First-principles data

TiN(001)/a-SiO<sub>2</sub>/TiN(001) (+1.7 O/nm²), Ti atom (bonded to 5 N at 2.06 to 2.15 Å and 1 O at 2.12 Å; bonded to the added O; 2.2 Å into the electrode from the electrode's outer plane) at O on N's site (in the electrode's outer plane) in a stack
functional: DFT-r2SCAN
remark: one small model of the interface
net atomic charge of Ti from Bader analysis of the ground state: 1.86 e

monoclinic HfO<sub>2</sub>(001) sandwiched between TiN(111) electrodes, Ti atom (bonded to 3 N at 2.00 to 2.14 Å and 3 O at 2.03 to 2.17 Å; bonded to the added O; in the electrode's outer plane) at interstitial O (0.9 Å outside the electrode's outer plane) in a stack
functional: DFT-r2SCAN
remark: one small model of the interface
net atomic charge of Ti from Bader analysis of the ground state: 1.83 e

hydroxylated anatase TiO2(001), with 4.7 terminal OH per nm², surface Ti atom (bonded to 6 O; 1.6 Å below the adsorbate-free surface's top heavy atom) beside intact adsorbed HfCl4, coverage 0.78 per nm²
functional: r²SCAN on r²SCAN+rVV10 geometries
remark: the real surface's full reconstruction is left out; less sure, as electrons probably drifted into a level that the hole pulls down
Bader charge on Ti in the core-hole state, including the charge of the hole: 2.11 e

orthorhombic Hf0.5Zr0.5O2 between TiN(111) electrodes with 5.6 more O per nm², Ti atom (bonded to 3 N at 2.07 to 2.13 Å and 2 O at 2.13 to 2.20 Å; 2.1 Å from the defect's centre; in the electrode's outer plane that the polarization points towards) at an O vacancy (1.5 Å outside the electrode's outer plane that the polarization points towards) in a stack
functional: DFT-r2SCAN
remark: one small model of the interface; the oxide has a head-to-head domain wall; includes a wider rearrangement of the stack; atoms move off their sites
net atomic charge of Ti from Bader analysis of the ground state: 1.46 e

ZrN (Fm-3m, No. 225), Ti replacing Zr at the metal-centered coherent twin boundary (cations on the twin plane), (111),
functional: DFT-r2SCAN
Bader charge on Ti at the site closest to the fault plane: 1.50 e
d<sub>NN</sub>(Ti), site closest to fault plane: 2.307 Å
Bader charge of Ti far from the fault: 1.73 e
Ti nearest-neighbour distance far from the fault plane: 2.232 Å
ΔV<sub>rel</sub> at a site remote from the fault plane: -4.5 Å^3

4H-SiC, fluorine–titanium complex (F<sub>i</sub>–Ti<sub>Si</sub>), 4H polytype, charge -1, on the Si site with 4 C at 1.89 to 1.90 Å, atom: Ti with 1 F at 1.92 Å and 4 C at 2.02 to 2.06 Å, part of the defect
functional: DFT-r2SCAN
ground-state q<sub>Bader</sub>(Ti): 1.81 e

an extra Ti atom in amorphous Si4O5N2, charge +1, mean over cells' lowest sites
functional: DFT-r2SCAN
remark: a learned potential made the glass
Bader effective charge of Ti, positive for electron loss: 1.90 e
total spin magnetic moment: 1 μ_B

TiN(100) (clean surface), surface Ti atom (bonded to 5 N, and to F of the adsorbate; 0.1 Å below the adsorbate-free surface's top heavy atom; one of 2 alike) beside intact adsorbed SiF2, θ = 0.86 nm⁻²
functional: r²SCAN on r²SCAN+rVV10 geometries
Bader atomic charge q(Ti) in the electronic ground state: 1.87 e
Bader charge on Ti in the core-hole state, including the charge of the hole: 1.50 e

an extra Ti atom in hydrogenated amorphous silicon nitride (SiN:H) with 20% H, charge +2, mean over cells' lowest sites
functional: DFT-r2SCAN
remark: the glass is a bond-switching model
Bader effective charge of Ti, positive for electron loss: 1.87 e
total spin magnetic moment: 0.5 μ_B

substitutional Ti on the Ta site in amorphous Ni<sub>50</sub>Ta<sub>50</sub>, mean value over the sites sampled
functional: DFT-r2SCAN
remark: a learned potential made the glass
Bader effective charge of Ti, positive for electron loss: 1.17 e
atoms-in-molecules (AIM) volume of Ti: 10.2 Å^3
magnetic moment of Ti: 0.1 μ_B
shortest interatomic distance from Ti: 2.43 Å

Mo3Si (Pm-3n), Ti migration by the vacancy mechanism, on Mo's site, paired with a vacancy of Mo
functional: DFT-r2SCAN
net Bader charge of the Ti atom in the transition state: 1.21 e
local magnetic moment on Ti in the transition state: 0 μ_B
relaxation volume ΔV<sub>rel</sub> at the transition state: -1.9 Å^3
d<sub>min</sub>(Ti-Mo) at the TS: 2.43 Å
d<sub>min</sub>(Ti-Si) at the TS: 2.68 Å

pristine C54 TiSi<sub>2</sub>(001), surface Ti atom (bonded to 8 Si, and to N of the adsorbate; 0.1 Å above the adsorbate-free surface's top heavy atom; one of 2 alike) beside intact adsorbed Sn(NMe2)4, θ = 0.64 nm⁻²
functional: r²SCAN on r²SCAN+rVV10 geometries
remark: the thin slab distorts; the surface is metastable, as it has a lower form; partly dissociated, with a bond stretched by over 18%; at best metastable, as a reacted form is lower
Bader atomic charge q(Ti) in the electronic ground state: 1.42 e
Bader charge on Ti in the core-hole state, including the charge of the hole: 1.01 e

TiN(001)/a-Al<sub>2</sub>O<sub>3</sub>/TiN(001) (+5.2 O/nm²), Ti atom (bonded to 4 N at 1.98 to 2.17 Å and 2 O at 2.15 to 2.22 Å; 3.2 Å from the defect's centre; in the electrode's outer plane) at Al on N's site (2.1 Å into the amorphous Al2O3 from the electrode's outer plane) in a stack
functional: DFT-r2SCAN
remark: one small model of the interface; the stack has a lower, rebuilt form; includes a wider rearrangement of the stack; atoms move off their sites
net atomic charge of Ti from Bader analysis of the ground state: 1.95 e

MoP (P-6m2, No. 187), titanium diffusing by the vacancy mechanism, substitutional on the Mo site, paired with V_Mo
functional: DFT-r2SCAN
remark: a structure wasn't relaxed in its final electronic state
titanium Bader net charge in the minimum-energy state: 1.42 e
local magnetic moment on Ti in the most stable configuration: 0 μ_B
relaxation volume Ω<sub>rel</sub> of the lowest-energy state: -1.5 Å^3
d<sub>min</sub>(Ti-P) in the lowest-energy configuration: 2.46 Å
d<sub>min</sub>(Ti-Mo) in the lowest-energy configuration: 3.18 Å

bare Ti(0001), surface Ti atom (bonded to 9 Ti, and to S of the adsorbate; 0.1 Å below the adsorbate-free surface's top heavy atom) beside reacted EtSH (split into C2H5S (on Ti) and H (on Ti)), coverage 0.84 per nm²
functional: r²SCAN on r²SCAN+rVV10 geometries
remark: other products may be lower
Bader atomic charge q(Ti) in the electronic ground state: -0.12 e
Bader charge on Ti in the core-hole state, including the charge of the hole: -0.64 e

a-SiO<sub>2</sub> (4.1 OH/nm²), Ti atom (in a molecule with no bond to the surface; bonded to 4 Br) of intact adsorbed TiBr4, θ = 0.69 nm⁻²
functional: r²SCAN on r²SCAN+rVV10 geometries
remark: one small patch, and a learned potential made the glass; the surface is metastable, as it has a lower form
Bader atomic charge q(Ti) in the electronic ground state: 1.82 e
Bader charge on Ti in the core-hole state, including the charge of the hole: 1.52 e
Bader electron gain ΔN of the adsorbate in response to core ionization (overestimates the transferred charge): 0.12